{"formula": "melt-quenched amorphous InGaZnO₄ (quench rate 3 K/ps)", "case": "O atom (bonded to 2 In and 1 Ga; 2.44 Å from the defect) at an O vacancy (charge +2; the missing O was bonded to 1 In, 1 Ga and 2 Zn; nearest metals Ga at 1.9 Å, In at 2.1 Å, Zn at 2.5 Å, Zn at 2.5 Å and In at 3.7 Å)", "xc": "LAK on r²SCAN geometries", "remark": "such values missed their lab check; a learned potential made the glass", "quadrupole coupling C_Q of ¹⁷O [MHz]": 4.89}